| formula | symmetry | theory | remark | formation energy referenced to the I4/mcm phases of TaSn₂ and TaAl₂ [meV/atom] |
|---|---|---|---|---|
| TaAlSn | Imma | DFT-LDA | doubtful: it includes the strain energy of another functional's geometry | 35.66 |